DFT results

Compound  Symmetry  Case  Theory  Result  experiment
Nb4PN2Cl2  R3m  -  PBE  formation energy -1.00 eV per atom  -
Li3CoF5  P21  -  a learned potential, quasi-harmonic to first order, on a structure that the potential relaxed and DFT didn't  mean linear thermal expansion at 300 K by a learned potential 24.3 10⁻⁶/K; mean Grüneisen parameter at 300 K by a learned potential 1.31; thermal pressure coefficient at 300 K by a learned potential 4.85 MPa/K  -
MoB3  R-3m  -  linear response in r²SCAN  electron-phonon coupling λ 0.41  -
Hg2Mo2O7  P-1  -  r2SCAN  formation energy -1.60 eV per atom  -
Cs2CdZrSe4  Fddd  -  r2SCAN  volume 54.4 Å³ per atom  -
LuScAl2O6  P-3m1  -  DD-r²SCANH with spin-orbit coupling  excess of the least direct gap over the band gap by DD-r2SCANH 0.28 eV  -
RbIBr2  I4/mcm  -  DD-r²SCANH with spin-orbit coupling  excess of the least direct gap over the band gap by DD-r2SCANH 0.03 eV  -
CsF3  R-3m  -  r²SCAN+rVV10  lowest optical vibration 108 cm⁻¹; highest vibration at Γ, with the longitudinal shift 610 cm⁻¹; total width of the hyperbolic ranges 239 cm⁻¹  -
RbIO3  R3m  -  r²SCAN+rVV10  density 4.80 g/cm³; energy above competing phases -122 meV/atom; cohesive energy 3.23 eV/atom  density 4.56 g/cm³
RbCuAu2  P6/mmm  -  r²SCAN+rVV10  share of sunlight that a flat surface absorbs 38 %; plasmonic quality −ε1/ε2 at 633 nm 1.15; reflectance at 633 nm 50 %  -
mullite-type Bi2Al4O9  -  -  HSE06  calculated band gap 4.07 eV  -
Zr2BN  Cmcm  -  r²SCAN+rVV10, at 300 K with vibrations  volume at 300 K with vibrations by r2SCAN 12.91 Å³ per atom  -
BeGa2S4  I-4  -  HSE06  calculated least direct gap 3.88 eV  -
ScO(OH)  Cmc21  -  r²SCAN+D4  volume 10.5 Å³ per atom  -
AuZnGe  F-43m  -  linear response in PBEsol  electron-phonon coupling λ 0.59  -
NaBeF3  C2221  -  r²SCAN+rVV10  density 2.81 g/cm³; energy above competing phases 35 meV/atom; cohesive energy 4.86 eV/atom  -
LaAgCdAs2  P3m1  -  r²SCAN+rVV10  formation energy -0.83 eV per atom  -
Cs4CuAgP2  C2/m  temperature: 300  Boltzmann equation in r²SCAN  mean lattice thermal conductivity at 300 K by the Boltzmann equation in r2SCAN 0.65 W/(m K)  -
Bi2HgSe2Cl4  C2/m  -  PBEsol, of the electrons alone, at long wavelengths  refractive index 2.684; birefringence 0.491  -
SrAg2GeSe4  I222  -  r2SCAN  magnetic moment 0.00 μB per atom  -
ordered MgIn0.5Ga0.5  Pmmm  -  r2SCAN  width of the hyperbolic range of photon energy 0.00 eV; chroma C* 5; lightness L* 90; redness a* -4; yellowness b* -3; least plasma energy over polarisations 7.98 eV  -
BaMn2Sb2  P-3m1  -  r2SCAN  hole mass in the heaviest direction 1.45 mₑ; holes' distance to the next band at their edge 0.00 eV; electrons' least distance to the next band, among the states near their edge 0.89 eV; holes' least distance to the next band, among the states near their edge 0.00 eV  -
NaTlF4  P4/mmm  -  HSE06  calculated least direct gap 4.17 eV  -
MnCrTe2Cl  R3m  -  r²SCAN+rVV10  density 5.26 g/cm³; cohesive energy 3.48 eV/atom  -
BiBr2F  Pmmn  -  HSE06+D3  formation energy -1.27 eV per atom  -
CaMg2Br6  P-31m  -  r²SCAN+rVV10  magnetic moment 0.00 μB per atom  -
MgCu2Al  Fm-3m  -  PBEsol  formation energy -0.17 eV per atom  -
Na6(CN2)2ClF  P-3m1  -  HSE06  magnetic moment 0.00 μB per atom  -
tetragonal BiOCl  -  -  r²SCAN+D4  lowest optical vibration at Γ 68 cm⁻¹; highest vibration at Γ, with the longitudinal shift 541 cm⁻¹; least principal static permittivity 11.23  -
GeSb2O6  P312  NSP calculation  r²SCAN+rVV10  calculated band gap 2.09 eV  -
(HF)3(NF3)  R3  -  r²SCAN+rVV10  density 2.04 g/cm³; cohesive energy 2.90 eV/atom  -
YSiBr  P-3m1  -  PBE  volume 27.4 Å³ per atom  -